Simulation summary

fluorine-passivated wurtzite ZnO(101̄0) with 11.9 fluorine atoms per nm², ligand transfer F* + TaCl5 → Cl* + TaFCl4, which hands Cl to a top Zn atom (originally bonded to 4 F and 1 O), 1.34 nm² surface cell by HSE06-D3(BJ)//r2SCAN+rVV10 (remark: not checked against measurements; the surface is metastable, as it has a lower form) -> relative energy of the most stable bound configuration found, referenced to the separated reactants -2.57 eV, reaction energy from the deepest bound state found to the separated products 1.74 eV
the reaction SiF* + H* → HF* + Si* on Pt(111) by rev-vdW-DF2 (remark: this method missed its lab check) -> activation energy relative to the separately adsorbed reactants 2.10 eV
amorphous SiO₂ slab with an areal density of 4.1 OH per nm², etch step (*O)Si(OH)3 + H2O(g) + H2O(g) → *OH + H2O(g) + Si(OH)4(g) (H2O breaking the last Si-O back bond, with a second H2O as the proton's relay; once the site has reacted with 1 H2O), starting geometry around one Si atom: Si-O bonds of 1.61, 1.62, 1.63 and 1.64 Å, in a cell of 1.45 nm² by r2SCAN+rVV10 (remark: this method missed its lab check on barriers; a higher saddle may lie on the way; one patch of a glass that a learned potential made; one site of one small amorphous model; the surface is metastable, as it has a lower form) -> activation barrier relative to the adsorbed state 1.74 eV, ΔETS (relative to the separated reactants) 0.35 eV, barrier for the reverse step, starting from the adsorbed products 1.39 eV, overall activation energy with desorption included, taken as the largest climb from any state to a later one 2.20 eV
initial complex of ZrCl₄ with Ga(CH₃)₃ on the gas-phase ligand-exchange pathway to Zr(CH₃)Cl₃ + Ga(CH₃)₂Cl, singlet spin state by ωB97X-D3(BJ) -> S_rel (298 K, 1 bar, separated reactants as zero) -183.9 J/(mol K), zirconium–gallium interatomic distance for the additional bond joining the reactants 2.79 Å, Zr-Ga MBO (additional reactant–reactant bond) 0.17, zirconium–carbon interatomic distance for the additional bond joining the reactants 2.69 Å, Zr-C MBO (additional reactant–reactant bond) 0.31, Hirshfeld charge of the first reactant fragment -0.16 e
InGaZnO4 (R3m) with Te on 11.1% of the Ga sites (1.4×10²¹ cm⁻³), crystal with Ga and Zn in separate layers, periodic array of neutral dopants, at the undoped r2SCAN lattice, site symmetry m, no spin-orbit coupling by LAK on r2SCAN geometries (remark: not checked against measurements; another form is close in energy, and other methods may prefer it) -> calculated average energy of the lowest majority-spin dopant band in the gap above the VB edge 0.26 eV, calculated onset of the lowest majority-spin impurity band in the gap relative to E_VBM 0.02 eV, calculated top of the lowest majority-spin impurity-derived gap band above Ev 0.31 eV, filling fraction of the lowest in-gap impurity band in the majority spin channel 100 %, fraction on Te of the lowest majority-spin impurity band in the gap 20 %, weight on atoms neighboring Te of the lowest majority-spin impurity band in the band gap 51 %
aqueous cleavage of the Si-O bond of Si(CH3)2-O in the ring Si(CH3)2O(SiH2O) (a cluster model of a low-k organosilicate) by water, 3 additional explicit water molecules, pure water, associative mechanism by DLPNO-CCSD(T)/CBS//B3LYP-D4 plus ωB97M-V/SMD solvation (remark: this method missed its lab check; the change with temperature is unreliable) -> log₁₀(k_TST/s⁻¹) per bond (pure H₂O, 80 °C) 2.7, log₁₀(k_TST/s⁻¹) per bond (pure H₂O, 160 °C) 3.1
bare (001) surface of monoclinic HfO₂, surface O atom (bonded to 2 Hf, and to Al of the adsorbate; 0.1 Å above the adsorbate-free surface's top heavy atom) beside reacted AlCl3 (split into AlCl2 (on Hf and O) and Cl (on Hf)), adsorption density 0.95 nm⁻² by r2SCAN+rVV10 (remark: the surface is metastable, as it has a lower form; other products may be lower) -> minimum O–Hf bond length 2.09 Å, longest O-Hf bond distance 2.10 Å, O–Al(ads) bond length 1.79 Å
luzonite Ga3AlAs4 (space group P-43m), P on As's site, an ordered alloy, with the pure elements as reservoirs by rev-vdW-DF2 with HSE06 band edges (remark: not checked against measurements) -> defect formation energy with EF halfway between the VBM and CBM -0.17 eV, favored charge state for the Fermi level at the gap center 0.00 e
AlN, Co incorporated on the Al sublattice, +1 charge state with 5 unpaired e⁻ by r²SCAN -> interatomic separation r(Co-N) for the 3 N atoms closest to Co 1.90 Å, harmonic cobalt–nitrogen stretch constant for the 3 closest nitrogen atoms 8.6 eV/Å², d(Co–N) for the 4th nearest N atom 1.90 Å, Co–N stretching force constant for the 4th nearest N atom 7.3 eV/Å²
the reactant complex of the gas-phase ligand exchange ZrH2Cl2 + AlH3 → ZrH3Cl + AlH2Cl, singlet by PW6B95-D3(BJ)//ωB97X-D3(BJ) (remark: not checked against measurements) -> enthalpy change from the free reactants at 298 K -186.3 kJ/mol
Mn diffusion along the symmetric tilt grain boundary of hcp Ru with boundary plane (101̄2) and tilt axis [12̄10] by GGA-PBEsol (remark: the same calculation in r2SCAN missed its lab check; may depend on the cell's width) -> activation energy difference relative to bulk diffusion, along the easiest direction -1.44 eV, activation energy in the easiest direction minus the bulk value, plus the segregation energy -1.97 eV
bare Cu(111), surface Cu atom (bonded to 9 Cu, and to N of the adsorbate; 0.3 Å above the adsorbate-free surface's top heavy atom; one of 2 alike) beside intact adsorbed Ti(NMe2)4, coverage 0.67 per nm² by r2SCAN+rVV10 -> Cu-Cu bond length (min) 2.54 Å, longest Cu–Cu bond length 2.70 Å, Cu–N(ads) bond length 2.14 Å
a-GaZnO (Ga:Zn = 1:1), O atom (bonded to 1 Ga and 2 Zn; 2.79 Å from the defect) at an O vacancy holding one H (charge -1; as H on metal; the missing O was bonded to 2 Ga and 2 Zn; nearest metals Ga at 1.7 Å, Zn at 2.1 Å, Ga at 2.3 Å, Zn at 2.4 Å and Zn at 2.8 Å) by LAK on r2SCAN geometries (remark: such values missed their lab check; a learned potential made the glass; it may ionize in a larger cell; metals trap two of the electrons) -> ¹⁷O C_Q 4.69 MHz
V_O defect in amorphous In-Mg oxide, In/Mg = 5/1, averaged across sites by r²SCAN (remark: a learned potential made the glass; not checked against measurements; the RPA puts such levels lower in energy; leaves out sites that trap nothing, so probably too deep for the whole film; some of its traps are shallow in r2SCAN, and may ionise in a larger cell) -> (+2/0) charge transition level below the CBM -0.69 eV, trap depth below EC of the (+2/0) level, after any downhill migration hop in each charge state -0.88 eV, +2/0 thermodynamic charge-state transition level below the conduction band minimum, one site for both charges -0.42 eV
amorphous Ta₃N₅ with one added Co atom, cell average, taking the minimum-energy configuration from each cell by r²SCAN (remark: not checked against measurements; a learned potential made the glass) -> (+3/+2) charge transition level above the VBM 0.59 eV, (+2/+1) charge transition level above the VBM 1.21 eV
Zr-N bond breaking by aqueous HF etchant on surface-oxidized Zr nitride (surface cluster model Zr(OH)₃-NHZr(OH)₃), extra explicit waters: 3, etchant: 1 M, path: new group binds to the metal first by LC-ωPBE-D3(BJ)/SMD//B3LYP-D4 (remark: this method missed its lab check; the change with temperature is unreliable; the metal has fewer neighbors than in many solids, so may react far more easily than its film; the metal may hold too few waters; ωB97M-V's barriers on metals are below measured ones; forms with a further bridge, which can be much lower, were left out) -> log10 of the Eyring rate constant per bond (s⁻¹) at 80 °C and 1 M etchant 4.2